DFT results

Task: estimate the HSE06 result for MgBaSbF (No. 129).
Answer: calculated smallest direct gap 1.774 eV

Q: What does HSEsol give for cuprite Cu$_{2}$O?
A: The calculated smallest direct gap is 2.007 eV.
Measurements on it find a band gap of 2.2 eV (cuprite).

Q: What does HSEsol give for rhombohedral Sb2Te3 (R-3m) (+3.6% shear strain between [11-20] and [0001])?
A: The calculated smallest direct gap is 0.371 eV.

Task: estimate the r2SCAN+D3(BJ) result for Ga3Al3TeSe2S3 (P31m) (+2% biaxial strain in the (0001) plane, other dimensions held).
Answer: calculated smallest direct gap 1.739 eV

Q: What does WC give for CdZn6Se7 (R3m)?
A: The calculated smallest direct gap is 0.977 eV.

Task: estimate the MN15-L result for β-Al2TiO5 (Cmcm).
Answer: calculated smallest direct gap 4.298 eV

Q: What does B1WC give for Cd$_{4}$SSe$_{2}$Te (No. 115) (at 6 GPa)?
A: The calculated smallest direct gap is 1.486 eV.

Task: estimate the r2SCAN+rVV10 result for Ca$_{2}$MgF$_{6}$ (No. 162).
Answer: calculated smallest direct gap 7.603 eV

Task: estimate the HSE06 result for SnZn4S5 (Imm2).
Answer: calculated smallest direct gap 1.721 eV

Task: estimate the HSE06+D3(BJ) result for Sn$_{3}$S$_{4}$Se$_{2}$ (No. 12).
Answer: calculated smallest direct gap 1.837 eV

Task: estimate the HSE06 result for wulfenite (MoPbO$_{4}$) (at 3 GPa).
Answer: calculated smallest direct gap 3.678 eV

Task: estimate the HSE06 result for Be$_{4}$NaP$_{3}$ (No. 166).
Answer: calculated smallest direct gap 2.817 eV

Q: What does optB88-vdW give for Pb$_{2}$TeCl$_{2}$ (No. 166)?
A: The calculated smallest direct gap is 1.793 eV.

Q: What does LDA give for calcite CaCO$_{3}$ (at 7.5 GPa)?
A: The calculated smallest direct gap is 5.161 eV.

Task: estimate the HSE06 result for CdAg$_{2}$SiTe$_{4}$ (No. 121).
Answer: calculated smallest direct gap 1.073 eV

Task: estimate the TASK result for Ge$_{3}$S$_{5}$Se (No. 8).
Answer: calculated smallest direct gap 0.992 eV

Task: estimate the HSE06 result for GaAgS$_{2}$ (No. 9) (on the lattice of AuGaS2).
Answer: calculated smallest direct gap 2.280 eV
Measurements on unstrained GaAgS2 (I-42d) find a band gap of 2.7 eV.

Task: estimate the HSE06 result for Al$_{3}$ScC$_{3}$ (No. 194).
Answer: calculated smallest direct gap 2.313 eV

Task: estimate the HSE06 result for AgCsPo (No. 129) (+2% biaxial strain in the (001) plane).
Answer: calculated smallest direct gap 1.085 eV

Task: estimate the HSE06 result for ThCs$_{2}$Rb$_{2}$O$_{4}$ (No. 12).
Answer: calculated smallest direct gap 3.135 eV

Q: What does AM05 give for CaSr$_{3}$S$_{4}$ (No. 123)?
A: The calculated smallest direct gap is 2.405 eV.

Task: estimate the LC-ωPBE result for Sc2O2Se (P-3m1) (-1% uniaxial strain along [0001]).
Answer: calculated smallest direct gap 7.677 eV, energy relative to the unstrained cell 1.005 meV/atom and uniaxial stress, positive in tension -2.126 GPa

Task: estimate the M06-2X result for Ba$_{2}$SeS$_{2}$ (No. 12).
Answer: calculated smallest direct gap 4.760 eV

Task: estimate the LDA result for Zn$_{2}$MgS$_{3}$ (No. 119) (at 2 GPa).
Answer: calculated smallest direct gap 2.345 eV

Q: What does HSE06 give for Al5Bi2As2Sb (R3m)?
A: The calculated smallest direct gap is 0.591 eV and the hole mass (harmonic mean over directions) is 0.146 m_e.

Q: What does MS2 give for Ga$_{2}$InYN$_{4}$ (No. 82) (-2.4% biaxial strain in the (001) plane)?
A: The calculated smallest direct gap is 1.673 eV.

Task: estimate the HSE06 result for InMgAgSe$_{3}$ (No. 8).
Answer: calculated smallest direct gap 1.248 eV

Q: What does HSE06 give for chalcopyrite GaCuSe$_{2}$ (at 4 GPa)?
A: The calculated smallest direct gap is 1.577 eV.
In experiments on GaCuSe2 (chalcopyrite, I-42d) at ambient pressure, the band gap is 1.64 eV (direct).

Task: estimate the MS-PBEl result for RbCsHCl (No. 160).
Answer: calculated smallest direct gap 4.125 eV

Q: What does HISS give for SnGe$_{7}$Si$_{4}$ (No. 156)?
A: The calculated smallest direct gap is 0.550 eV and the hole mass (harmonic mean over directions) is 0.179 m_e.

Q: What does vdW-DF2 give for CaV2O6 (C2/m) (-1% uniaxial strain along [001])?
A: The calculated smallest direct gap is 2.551 eV.

Task: estimate the r²SCAN result for PbGa$_{2}$HgBr$_{4}$ (No. 12).
Answer: calculated smallest direct gap 2.159 eV